First-principles data

Calculations on a F atom occupying an O lattice site in α-quartz silica (P3221) (total magnetization (μB): 1 for q = 0, 0 for q = -1, metastable minimum for q = 0) with hybrid DFT (HSE06) (remark: one charge is never the lowest (negative U); it has rearranged away from the named sites; one vibration describes it poorly; such values missed their lab check) yield a Huang–Rhys factor in charge state 0, starting from the geometry of charge state -1 of 110, an effective phonon frequency ħΩ for charge state 0 in the 0/-1 configuration coordinate diagram of 23 meV, a Huang–Rhys factor in charge state -1, starting from the geometry of charge state 0 of 81, an effective phonon frequency ħΩ for charge state -1 in the 0/-1 configuration coordinate diagram of 35 meV and an emission bandwidth at 0 K for hole capture by a center of charge -1 of 0.64 eV.